Computed values

tetragonal Mg₂ZrZn in P4mm, No. 99 by r2SCAN meta-GGA → mean Bader atomic volume of magnesium 13.2 Å³, mean Bader atomic volume of zirconium 27.1 Å³, mean Bader atomic volume of zinc 27.0 Å³
KV2O4(IO3)3 in Ima2 by r2SCAN meta-GGA → mean Bader atomic volume of potassium 22.1 Å³, mean Bader atomic volume of vanadium 6.5 Å³, mean Bader atomic volume of iodine 15.4 Å³, mean Bader atomic volume of oxygen 15.4 Å³